| formula | case | method | remark | result |
|---|---|---|---|---|
| gas-phase formation of Al(C2H5)Cl2 and C2H6 from Al(C2H5)2Cl and HCl by protonolysis | - | ωB97X-D3(BJ) | - | molar activation entropy from infinitely separated reactants along the singlet reaction path at 1 bar and 298 K -143.3 J/(mol K); ΔZPE‡ (singlet, relative to separated reactants) 2.1 kJ/mol |
| gas-phase protolysis Ru(C2H5)Cp(CO)2 + PH3 → Ru(PH2)Cp(CO)2 + C2H6 | - | ωB97X-D3(BJ) | - | molar activation entropy from infinitely separated reactants along the singlet reaction path at 1 bar and 298 K -145.8 J/(mol K); ΔZPE‡ (singlet, relative to separated reactants) -3.3 kJ/mol |
| the gas-phase protolysis IrF6 + CH3CH2OH → Ir(CH3CH2O)F5 + HF | - | ωB97X-D3(BJ) | - | activation entropy relative to infinitely separated reactants at 298 K and 1 bar, quartet path -127.0 J/(mol K); ZPE(TS) − ZPE(reactants), quartet path, reactants at infinite separation -12.1 kJ/mol |
| metathesis reaction BCl2CH2CH3 + Zn(C2H5)2 → BCl(CH2CH3)2 + Zn(C2H5)Cl in the gas phase | - | ωB97X-D3(BJ) | - | molar activation entropy from infinitely separated reactants along the singlet reaction path at 1 bar and 298 K -195.4 J/(mol K); ΔZPE‡ (singlet, relative to separated reactants) 3.7 kJ/mol |
| gas-phase formation of Ru(NH2NH)Cl3 and HCl from RuCl4 and N2H4 by protonolysis | - | ωB97X-D3(BJ) | a ground state's spin is unsure | entropy of activation at 298 K and 1 bar relative to the separated reactants on the triplet path -161.7 J/(mol K); ZPE correction to ΔH‡ (triplet surface, relative to separated reactants) -5.0 kJ/mol |
| the gas-phase protolysis SiH(N(CH3)2)(OCH3)2 + CH3OH → Si(N(CH3)2)(OCH3)3 + H2 | - | ωB97X-D3(BJ) | - | molar activation entropy from infinitely separated reactants along the singlet reaction path at 1 bar and 298 K -182.3 J/(mol K); ΔZPE‡ (singlet, relative to separated reactants) -4.3 kJ/mol |
| gas-phase silylation Sc(Me-amd)Cp2 + SiH4 → Sc(Me-amd)(SiH3)Cp + CpH | Me-amd: N,N'-dimethylacetamidinate | ωB97X-D3(BJ) | - | molar activation entropy from infinitely separated reactants along the singlet reaction path at 1 bar and 298 K -162.2 J/(mol K); ΔZPE‡ (singlet, relative to separated reactants) 4.4 kJ/mol |
| the gas-phase protolysis Si(CH3)(N(CH3)2)(OCH3)2 + CH3OH → Si(N(CH3)2)(OCH3)3 + CH4 | - | ωB97X-D3(BJ) | - | molar activation entropy from infinitely separated reactants along the singlet reaction path at 1 bar and 298 K -204.8 J/(mol K); ΔZPE‡ (singlet, relative to separated reactants) -1.6 kJ/mol |
| gas-phase formation of SiH3OCH(CH3)2 and HN(CH3)2 from SiH3N(CH3)2 and CH3CH(CH3)OH by protonolysis | - | ωB97X-D3(BJ) | - | molar activation entropy from infinitely separated reactants along the singlet reaction path at 1 bar and 298 K -188.8 J/(mol K); ΔZPE‡ (singlet, relative to separated reactants) -2.3 kJ/mol |
| the gas-phase ligand exchange AlH(CH3)2 + SiF4 → AlH(CH3)F + SiF3CH3 | - | ωB97X-D3(BJ) | - | molar activation entropy from infinitely separated reactants along the singlet reaction path at 1 bar and 298 K -176.6 J/(mol K); ΔZPE‡ (singlet, relative to separated reactants) 8.5 kJ/mol |
| gas-phase reaction Al(iPr-amd)I2 → AlHI2 + CH3CH(CH3)NC(CH3)NC(CH3)CH3 | iPr-amd: N,N'-diisopropylacetamidinate | PBE0-D3(BJ) | the same calculation in ωB97M-V missed its lab check on main-group barriers; the saddle lies below the separated products; a bond opens before this saddle, over an unknown barrier | activation entropy at 298 K and 1 bar (one step) -11 J/(mol K) |
| the gas-phase protolysis SiH(CH3)(OCH3)2 + CH3OH → SiH(OCH3)3 + CH4 | - | ωB97X-D3(BJ) | - | molar activation entropy from infinitely separated reactants along the singlet reaction path at 1 bar and 298 K -180.0 J/(mol K); ΔZPE‡ (singlet, relative to separated reactants) -3.1 kJ/mol |